[N12] GeTe2 in Pbcn: formation energy = 0.05 eV/atom
[optPBE-vdW] TiNbP2 in R3m: calculated E_gap = 0.00 eV